Computed values

- defect pyrochlore TlNbO3: r2SCAN, of the electrons alone, at long wavelengths refractive index (RI) 2.650, optical birefringence 0.000
- Li2HfN2 (P-3m1), temperature: 300, carriers: holes, doping: 19: derived from HSE06 and from r2SCAN's bands with HSE06's correction to the gap (with spin-orbit coupling) computed E_gap with SO coupling 2.92 eV
- BaHg2Bi (Fm-3m): r2SCAN+rVV10 energy width of the hyperbolic regime 0.00 eV, CIELAB chroma 5, lightness L* 80, a* (redness/greenness) 1, CIELAB b* -5, lowest principal plasma energy 4.84 eV
- Rb2SeCl6 (Fm-3m): DFT (r2SCAN) high-frequency dielectric constant ε∞ (r2SCAN) 3.51
- KNaGa2Al2 (P4mm): DFT (r2SCAN) net spin moment 0.0 μB/atom
- Ti3Mo2Si3N (P6_3/mcm): DFT (r2SCAN) ΔEf -1.0 eV/atom
- NaBaLaCl6 (P3): r2SCAN+rVV10 lowest optical phonon frequency at Γ 69 cm-1, maximum phonon frequency ω_max at Γ (with NAC) 244 cm-1, average frequency of the IR-active modes 133 cm-1
- post-perovskite NaMgF3: DFT (r2SCAN) net spin moment 0.0 μB/atom